Task: estimate the r2SCAN+rVV10 result for ordered Mg0.5Cd0.5Te (R3m).
Answer: thermal pressure slope ∂P_th/∂T along a at 300 K 0.59 MPa/K, thermal pressure coefficient along the b axis at 300 K 0.59 MPa/K and thermal pressure slope ∂P_th/∂T along c at 300 K 0.56 MPa/K

Q: What does DFT-r2SCAN give for Ag3Ga2AlSe6 (I-4)?
A: The thermal pressure slope ∂P_th/∂T along a at 300 K is 1.2 MPa/K, the thermal pressure coefficient along the b axis at 300 K is 1.2 MPa/K and the thermal pressure slope ∂P_th/∂T along c at 300 K is 0.81 MPa/K.

Q: What does r2SCAN+U give for MnPtF6 (R-3)?
A: The thermal pressure slope ∂P_th/∂T along a at 300 K is 1.3 MPa/K, the thermal pressure coefficient along the b axis at 300 K is 1.3 MPa/K and the thermal pressure slope ∂P_th/∂T along c at 300 K is 1.4 MPa/K.

Task: estimate the DFT-r2SCAN result for Zr3AlC2 MAX phase (P63/mmc).
Answer: thermal pressure slope ∂P_th/∂T along a at 300 K 3.3 MPa/K, thermal pressure coefficient along the b axis at 300 K 3.3 MPa/K and thermal pressure slope ∂P_th/∂T along c at 300 K 2.5 MPa/K

Task: estimate the r2SCAN+U result for Ti4O5 (I4/m).
Answer: thermal pressure slope ∂P_th/∂T along a at 300 K 3.7 MPa/K, thermal pressure coefficient along the b axis at 300 K 3.7 MPa/K and thermal pressure slope ∂P_th/∂T along c at 300 K 3.4 MPa/K

Task: estimate the r2SCAN+U result for MnScO3 (P63cm).
Answer: thermal pressure slope ∂P_th/∂T along a at 300 K 3.9 MPa/K, thermal pressure coefficient along the b axis at 300 K 3.9 MPa/K and thermal pressure slope ∂P_th/∂T along c at 300 K 4.2 MPa/K

Task: estimate the DFT-r2SCAN result for Hf3Ni2Si3 (Cmcm).
Answer: thermal pressure slope ∂P_th/∂T along a at 300 K 4.5 MPa/K, thermal pressure coefficient along the b axis at 300 K 3.2 MPa/K and thermal pressure slope ∂P_th/∂T along c at 300 K 5.0 MPa/K

Q: What does DFT-r2SCAN give for titanium trialuminide (I4/mmm)?
A: The thermal pressure slope ∂P_th/∂T along a at 300 K is 3.4 MPa/K, the thermal pressure coefficient along the b axis at 300 K is 3.4 MPa/K and the thermal pressure slope ∂P_th/∂T along c at 300 K is 3.6 MPa/K.

Q: What does DFT-r2SCAN give for V2B3 (Cmcm)?
A: The thermal pressure slope ∂P_th/∂T along a at 300 K is 5.3 MPa/K, the thermal pressure coefficient along the b axis at 300 K is 4.2 MPa/K and the thermal pressure slope ∂P_th/∂T along c at 300 K is 4.3 MPa/K.

Q: What does DFT-r2SCAN give for NbBO4 (I41/amd)?
A: The thermal pressure slope ∂P_th/∂T along a at 300 K is 2.6 MPa/K, the thermal pressure coefficient along the b axis at 300 K is 2.6 MPa/K and the thermal pressure slope ∂P_th/∂T along c at 300 K is 3.2 MPa/K.

Q: What does DFT-r2SCAN give for Ag3PSe4 (Pmn21)?
A: The thermal pressure slope ∂P_th/∂T along a at 300 K is 2.9 MPa/K, the thermal pressure coefficient along the b axis at 300 K is 1.8 MPa/K and the thermal pressure slope ∂P_th/∂T along c at 300 K is 3.0 MPa/K.

Task: estimate the DFT-r2SCAN result for NdIr2B2 (Fddd).
Answer: thermal pressure slope ∂P_th/∂T along a at 300 K 3.6 MPa/K, thermal pressure coefficient along the b axis at 300 K 3.5 MPa/K and thermal pressure slope ∂P_th/∂T along c at 300 K 3.4 MPa/K

Task: estimate the DFT-r2SCAN result for HoNiC2 (Amm2).
Answer: thermal pressure slope ∂P_th/∂T along a at 300 K 3.5 MPa/K, thermal pressure coefficient along the b axis at 300 K 3.4 MPa/K and thermal pressure slope ∂P_th/∂T along c at 300 K 4.6 MPa/K

Q: What does r2SCAN+rVV10 give for orthorhombic GeS (Pnma)?
A: The thermal pressure slope ∂P_th/∂T along a at 300 K is 0.85 MPa/K, the thermal pressure coefficient along the b axis at 300 K is 1.7 MPa/K and the thermal pressure slope ∂P_th/∂T along c at 300 K is 0.90 MPa/K.

Task: estimate the DFT-r2SCAN result for Cu2In2O5 (Pna21).
Answer: thermal pressure slope ∂P_th/∂T along a at 300 K 2.5 MPa/K, thermal pressure coefficient along the b axis at 300 K 2.3 MPa/K and thermal pressure slope ∂P_th/∂T along c at 300 K 2.9 MPa/K

Q: What does r2SCAN+U give for orthorhombic CaVO3 (Pnma)?
A: The thermal pressure slope ∂P_th/∂T along a at 300 K is 5.1 MPa/K, the thermal pressure coefficient along the b axis at 300 K is 2.5 MPa/K and the thermal pressure slope ∂P_th/∂T along c at 300 K is 5.6 MPa/K.

Q: What does r2SCAN+rVV10 give for LaAuSb (P63/mmc)?
A: The thermal pressure slope ∂P_th/∂T along a at 300 K is 2.9 MPa/K, the thermal pressure coefficient along the b axis at 300 K is 2.9 MPa/K and the thermal pressure slope ∂P_th/∂T along c at 300 K is 2.6 MPa/K.

Task: estimate the DFT-r2SCAN result for Pd4Se (P-421c).
Answer: thermal pressure slope ∂P_th/∂T along a at 300 K 6.3 MPa/K, thermal pressure coefficient along the b axis at 300 K 6.3 MPa/K and thermal pressure slope ∂P_th/∂T along c at 300 K 6.4 MPa/K

Task: estimate the DFT-r2SCAN result for AlTaO4 (Pbcn).
Answer: thermal pressure slope ∂P_th/∂T along a at 300 K 3.5 MPa/K, thermal pressure coefficient along the b axis at 300 K 3.4 MPa/K and thermal pressure slope ∂P_th/∂T along c at 300 K 3.5 MPa/K

Task: estimate the DFT-r2SCAN result for SrPd2P2 (I4/mmm).
Answer: thermal pressure slope ∂P_th/∂T along a at 300 K 6.1 MPa/K, thermal pressure coefficient along the b axis at 300 K 6.1 MPa/K and thermal pressure slope ∂P_th/∂T along c at 300 K 5.9 MPa/K

Task: estimate the DFT-r2SCAN result for beta-NaFeO2-type zinc germanium nitride.
Answer: thermal pressure slope ∂P_th/∂T along a at 300 K 2.5 MPa/K, thermal pressure coefficient along the b axis at 300 K 2.8 MPa/K and thermal pressure slope ∂P_th/∂T along c at 300 K 2.5 MPa/K

Q: What does DFT-r2SCAN give for ordered Mg0.5Zn0.5O (Pmc21)?
A: The thermal pressure slope ∂P_th/∂T along a at 300 K is 2.0 MPa/K, the thermal pressure coefficient along the b axis at 300 K is 2.0 MPa/K and the thermal pressure slope ∂P_th/∂T along c at 300 K is 1.6 MPa/K.

Q: What does DFT-r2SCAN give for titanium digermanide (P6222)?
A: The thermal pressure slope ∂P_th/∂T along a at 300 K is 4.7 MPa/K, the thermal pressure coefficient along the b axis at 300 K is 4.7 MPa/K and the thermal pressure slope ∂P_th/∂T along c at 300 K is 4.5 MPa/K.

Task: estimate the DFT-r2SCAN result for magnesium sesquicarbide (Pnnm).
Answer: thermal pressure slope ∂P_th/∂T along a at 300 K 2.0 MPa/K, thermal pressure coefficient along the b axis at 300 K 2.3 MPa/K and thermal pressure slope ∂P_th/∂T along c at 300 K 2.1 MPa/K

Q: What does DFT-r2SCAN give for divanadium carbide (P-3m1)?
A: The thermal pressure slope ∂P_th/∂T along a at 300 K is 3.9 MPa/K, the thermal pressure coefficient along the b axis at 300 K is 3.9 MPa/K and the thermal pressure slope ∂P_th/∂T along c at 300 K is 3.4 MPa/K.

Q: What does DFT-r2SCAN give for TiB (Pnma)?
A: The thermal pressure slope ∂P_th/∂T along a at 300 K is 3.6 MPa/K, the thermal pressure coefficient along the b axis at 300 K is 3.8 MPa/K and the thermal pressure slope ∂P_th/∂T along c at 300 K is 3.9 MPa/K.

Task: estimate the r2SCAN+U result for CrWO4 (Cmmm).
Answer: thermal pressure slope ∂P_th/∂T along a at 300 K 2.2 MPa/K, thermal pressure coefficient along the b axis at 300 K 2.5 MPa/K and thermal pressure slope ∂P_th/∂T along c at 300 K 3.4 MPa/K

Q: What does DFT-r2SCAN give for rhombohedral LN (R3c)?
A: The thermal pressure slope ∂P_th/∂T along a at 300 K is 4.7 MPa/K, the thermal pressure coefficient along the b axis at 300 K is 4.7 MPa/K and the thermal pressure slope ∂P_th/∂T along c at 300 K is 3.7 MPa/K.

Task: estimate the DFT-r2SCAN result for CrB-type CaSi (Cmcm).
Answer: thermal pressure slope ∂P_th/∂T along a at 300 K 2.2 MPa/K, thermal pressure coefficient along the b axis at 300 K 2.2 MPa/K and thermal pressure slope ∂P_th/∂T along c at 300 K 2.0 MPa/K

Task: estimate the DFT-r2SCAN result for alpha-zirconium (P63/mmc).
Answer: thermal pressure slope ∂P_th/∂T along a at 300 K 1.6 MPa/K, thermal pressure coefficient along the b axis at 300 K 1.6 MPa/K and thermal pressure slope ∂P_th/∂T along c at 300 K 1.9 MPa/K

Task: estimate the DFT-r2SCAN result for Zr3O (R-3c).
Answer: thermal pressure slope ∂P_th/∂T along a at 300 K 2.7 MPa/K, thermal pressure coefficient along the b axis at 300 K 2.7 MPa/K and thermal pressure slope ∂P_th/∂T along c at 300 K 3.0 MPa/K

Task: estimate the DFT-r2SCAN result for MnCoGe (Pnma).
Answer: thermal pressure slope ∂P_th/∂T along a at 300 K 4.6 MPa/K, thermal pressure coefficient along the b axis at 300 K 5.5 MPa/K and thermal pressure slope ∂P_th/∂T along c at 300 K 5.9 MPa/K